{"compound": "CuZn₂AlSe₄", "space_group": "I4̄, No. 82", "method": "derived from HSE06, and from the study of doping limits (r2SCAN, against HSE06's band edges)", "span between the two doping limits [eV]": 1.04}
{"compound": "ilmenite-type calcium stannate", "method": "derived from HSE06, and from the study of doping limits (r2SCAN, against HSE06's band edges)", "span between the two doping limits [eV]": 2.99}
{"compound": "CuMgInTe₃", "space_group": "C222, No. 21", "method": "derived from HSE06, and from the study of doping limits (r2SCAN+rVV10, against HSE06's band edges)", "span between the two doping limits [eV]": 0.69}
{"compound": "Ag₂BeSiTe₄", "space_group": "I4̄, No. 82", "method": "derived from HSE06, and from the study of doping limits (r2SCAN, against HSE06's band edges)", "span between the two doping limits [eV]": 0.86}
{"compound": "pyrochlore yttrium dititanate", "method": "derived from HSE06, and from the study of doping limits (r2SCAN, against HSE06's band edges)", "span between the two doping limits [eV]": 2.56}
{"compound": "DyTiO₃Cl", "space_group": "C2/m, No. 12", "method": "derived from HSE06, and from the study of doping limits (r2SCAN, against HSE06's band edges)", "span between the two doping limits [eV]": 3.55}
{"compound": "ordered ZnTe₀.₈₇₅S₀.₁₂₅", "space_group": "F4̄3m, No. 216", "method": "derived from HSE06, and from the study of doping limits (r2SCAN, against HSE06's band edges)", "span between the two doping limits [eV]": 2.15}
{"compound": "NaInTe₂", "space_group": "I4/mcm, No. 140", "method": "derived from HSE06, and from the study of doping limits (r2SCAN+rVV10, against HSE06's band edges)", "span between the two doping limits [eV]": 1.29}
{"compound": "SmZnPO", "space_group": "R-3m", "method": "derived from HSE06, and from the study of doping limits (r2SCAN+rVV10, against HSE06's band edges)", "span between the two doping limits [eV]": 2.21}
{"compound": "magnesium boron nitride (Mg₃BN₃)", "space_group": "P6₃/mmc, No. 194", "method": "derived from HSE06, and from the study of doping limits (r2SCAN, against HSE06's band edges)", "span between the two doping limits [eV]": 2.89}
{"compound": "Ag₂CdSnTe₄", "space_group": "I4̄2m, No. 121", "method": "derived from HSE06, and from the study of doping limits (r2SCAN+rVV10, against HSE06's band edges)", "span between the two doping limits [eV]": 0.40}
{"compound": "SrGeSe₂", "space_group": "Pmc2₁, No. 26", "method": "derived from HSE06, and from the study of doping limits (r2SCAN+rVV10, against HSE06's band edges)", "span between the two doping limits [eV]": 1.43}
{"compound": "BeCdSn₂P₄", "space_group": "I4̄, No. 82", "method": "derived from HSE06, and from the study of doping limits (r2SCAN, against HSE06's band edges)", "span between the two doping limits [eV]": 1.23}
{"compound": "CuCd₂AlTe₄", "space_group": "I4̄2m, No. 121", "method": "derived from HSE06, and from the study of doping limits (r2SCAN, against HSE06's band edges)", "span between the two doping limits [eV]": 0.67}
{"compound": "wurtzite-kesterite Ag₂ZnSiS₄", "method": "derived from HSE06, and from the study of doping limits (r2SCAN+rVV10, against HSE06's band edges)", "span between the two doping limits [eV]": 1.42}
{"compound": "half-Heusler TiPtSn", "space_group": "F4̄3m, No. 216", "method": "derived from HSE06, and from the study of doping limits (r2SCAN+rVV10, against HSE06's band edges)", "span between the two doping limits [eV]": 1.79}
{"compound": "CdIn₄As₄Se", "space_group": "R3m, No. 160", "method": "derived from HSE06, and from the study of doping limits (r2SCAN+rVV10, against HSE06's band edges)", "span between the two doping limits [eV]": 0.88}
{"compound": "Ca₃MoO₆", "space_group": "P2₁/c, No. 14", "method": "derived from HSE06, and from the study of doping limits (r2SCAN, against HSE06's band edges)", "span between the two doping limits [eV]": 2.10}
{"compound": "Cd₅ZnO₆", "space_group": "C2/m, No. 12", "method": "derived from HSE06, and from the study of doping limits (r2SCAN, against HSE06's band edges)", "span between the two doping limits [eV]": 2.13}
{"compound": "Sb₂TeS₂", "space_group": "R3m, No. 160", "method": "derived from HSE06, and from the study of doping limits (r2SCAN+rVV10, against HSE06's band edges)", "span between the two doping limits [eV]": 0.12}
{"compound": "Cd₄TeSeS₂", "space_group": "I4̄2m, No. 121", "method": "derived from HSE06, and from the study of doping limits (r2SCAN+rVV10, against HSE06's band edges)", "span between the two doping limits [eV]": 2.39}
{"compound": "Cu2ZnSiTe4", "space_group": "I-4", "method": "derived from HSE06, and from the study of doping limits (r2SCAN+rVV10, against HSE06's band edges)", "span between the two doping limits [eV]": 0.54}
{"compound": "In₆Se₇", "space_group": "P2₁/m, No. 11", "method": "derived from HSE06, and from the study of doping limits (r2SCAN+rVV10, against HSE06's band edges)", "span between the two doping limits [eV]": 0.17}
{"compound": "ordered MgSe₀.₅S₀.₅", "space_group": "P4̄m2, No. 115", "method": "derived from HSE06, and from the study of doping limits (r2SCAN+rVV10, against HSE06's band edges)", "span between the two doping limits [eV]": 4.22}